compound & space group & case & functional & remark & formation energy [eV] \\
\hline
Pt$_{2}$FeTi & P4/mmm, no. 123 & neutral platinum vacancy (V$_{Pt}$), supercell size: 32 atoms, reference: pure elements & GGA-PBEsol & doubtful & 3.1 \\
AgF$_{2}$H & R-3m, no. 166 & neutral fluorine vacancy (V$_{F}$), supercell size: 32 atoms, reference: pure elements & WC & doubtful: it includes the strain energy of another functional's geometry & 3.7 \\
Ge$_{5}$Si$_{2}$C & Pm, no. 6 & neutral germanium-on-carbon antisite defect (Ge$_{C}$), supercell size: 32 atoms, reference: pure elements & r2SCAN meta-GGA & - & -2.4 \\
In$_{2}$NiRh$_{4}$Mg & P4/mmm, no. 123 & neutral nickel vacancy (V$_{Ni}$), supercell size: 32 atoms, reference: pure elements & GGA-PBEsol & - & 1.5 \\
SnPt4Se10 & P-3m1 & neutral Pt interstitial, 45-atom cell, from the pure elements & r²SCAN+rVV10 & doubtful: it includes the strain energy of another functional's geometry & 1.4 \\
Ga$_{9}$Pt$_{2}$Ca$_{3}$ & C2/m, no. 12 & neutral calcium vacancy (V$_{Ca}$) (12-fold site), supercell size: 28 atoms, reference: pure elements & r2SCAN meta-GGA & - & 2.3 \\
TiAgCuAl & P4mm & neutral Al vacancy, 32-atom cell, from the pure elements & MACE-MPA-0 (machine-learned potential) & - & 2.2 \\
Fe$_{2}$Ba$_{3}$O$_{5}$Te & P4/mmm, no. 123 & neutral iron vacancy (V$_{Fe}$), supercell size: 33 atoms, reference: pure elements & r2SCAN meta-GGA & not the ground state & 1.9 \\
TiHf2NbO8 & P1 & neutral Hf vacancy (site 1 of 2), 36-atom cell, from the pure elements & MACE-MPA-0 (machine-learned potential) & - & 6.9 \\
Au6AgIn3 & P21/m & neutral Ag-on-In antisite (next to 7 Au and 1 In), 40-atom cell, from the pure elements & HSE06 hybrid DFT & doubtful: it includes the strain energy of another functional's geometry & 0.7 \\
Ti$_{3}$TaSr$_{4}$O$_{12}$ & Im-3m, no. 229 & neutral titanium vacancy (V$_{Ti}$), supercell size: 40 atoms, reference: pure elements & HSE06 hybrid DFT & doubtful: it includes the strain energy of another functional's geometry & 11.7 \\
KRbSe$_{5}$ & Cm, no. 8 & neutral rubidium vacancy (V$_{Rb}$), supercell size: 28 atoms, reference: pure elements & vdW-DF-cx & doubtful: it includes the strain energy of another functional's geometry & 3.1 \\
Sn3Ge3STe5 & P1 & neutral Sn vacancy (next to 6 Te), 24-atom cell, from the pure elements & AM05 & doubtful: it includes the strain energy of another functional's geometry & 0.6 \\
TiHf$_{5}$C$_{6}$ & P-3m1, no. 164 & neutral boron interstitial defect (B$_{i}$), supercell size: 36 atoms, reference: pure elements & PET-OMat-S (machine-learned potential) & - & 1.0 \\
PdHfGe & P6$_{3}$mc, no. 186 & neutral hafnium vacancy (V$_{Hf}$), supercell size: 36 atoms, reference: pure elements & GGA-PBEsol & - & 3.1 \\
Zn2SSe & Pm & neutral S vacancy (site 2 of 3), 24-atom cell, from the pure elements & HSE06 hybrid DFT & doubtful: it includes the strain energy of another functional's geometry & 3.9 \\
Cd$_{6}$SSe$_{2}$Te$_{3}$ & Pmm2, no. 25 & neutral sulfur self-interstitial (S$_{i}$), supercell size: 24 atoms, reference: pure elements & DFT-LDA & doubtful: it includes the strain energy of another functional's geometry & 0.2 \\
YIrPtSi2 & P4/nmm & neutral Pt-on-Ir antisite, 40-atom cell, from the pure elements & GGA-PBEsol & - & 0.1 \\
ordered Sc$_{0.25}$Ga$_{0.375}$Al$_{0.375}$N & Pm, no. 6 & neutral aluminum-on-gallium antisite defect (Al$_{Ga}$) (site 1 of 3), supercell size: 32 atoms, reference: pure elements & PET-OMat-S (machine-learned potential) & - & -1.8 \\
VTiHf$_{3}$N$_{5}$ & R3m, no. 160 & neutral titanium-on-hafnium antisite defect (Ti$_{Hf}$) (site 3 of 3), supercell size: 40 atoms, reference: pure elements & MACE-MPA-0 (machine-learned potential) & - & 0.1 \\
HgZn2SSe2 & Cm & neutral S vacancy, 36-atom cell, from the pure elements & GGA-PBEsol & - & 2.3 \\
Al$_{2}$V$_{5}$C$_{3}$ & R-3m, no. 166 & neutral carbon vacancy (Vac$_{C}$) (site 1 of 2), supercell size: 40 atoms, reference: pure elements & DFT-LDA & doubtful: it includes the strain energy of another functional's geometry & 2.9 \\
PdMnP & P31m, no. 157 & neutral phosphorus-on-manganese antisite defect (P$_{Mn}$), supercell size: 27 atoms, reference: pure elements & HSE06 hybrid DFT & doubtful: it includes the strain energy of another functional's geometry & 3.0 \\
CoTeBr & Cm & neutral Te vacancy, 36-atom cell, from the pure elements & PET-OMat-S (machine-learned potential) & doubtful: it includes the strain energy of another functional's geometry & 2.0 \\
AlPtLaSi$_{2}$ & I4mm, no. 107 & neutral aluminum-on-lanthanum antisite defect (Al$_{La}$), supercell size: 45 atoms, reference: pure elements & GGA-PBEsol & - & 4.3 \\
Ti4InN2S & P-6m2 & neutral Ti vacancy (site 2 of 2), 32-atom cell, from the pure elements & PET-OMAD-S (machine-learned potential) & - & 3.0 \\
BiLa$_{14}$Mg & P4/mmm, no. 123 & neutral lanthanum vacancy (V$_{La}$) (site 4 of 5), supercell size: 32 atoms, reference: pure elements & MACE-MPA-0 (machine-learned potential) & - & 1.5 \\
Al$_{6}$PAs$_{3}$Sb$_{2}$ & P3m1, no. 156 & neutral arsenic vacancy (V$_{As}$) (site 1 of 3), supercell size: 48 atoms, reference: pure elements & r²SCAN+rVV10 & doubtful: it includes the strain energy of another functional's geometry & 4.1 \\
Ru$_{5}$La$_{2}$Si$_{4}$ & Fmmm, no. 69 & neutral hydrogen interstitial defect (H$_{i}$), supercell size: 33 atoms, reference: pure elements & r2SCAN meta-GGA & - & -0.5 \\
AlNbHf$_{2}$ & P4/mmm, no. 123 & neutral aluminum-on-hafnium antisite defect (Al$_{Hf}$), supercell size: 32 atoms, reference: pure elements & rev-vdW-DF2 & doubtful: it includes the strain energy of another functional's geometry & -0.4 \\
ordered In$_{0.5}$Ga$_{0.5}$P$_{0.375}$As$_{0.625}$ & Pm, no. 6 & neutral arsenic-on-indium antisite defect (As$_{In}$) (site 4 of 4), supercell size: 32 atoms, reference: pure elements & AM05 & doubtful: it includes the strain energy of another functional's geometry & 1.4 \\
MgPb3S4 & R-3m & neutral S vacancy (next to 6 Pb), 32-atom cell, from the pure elements & rSCAN & - & 2.4 \\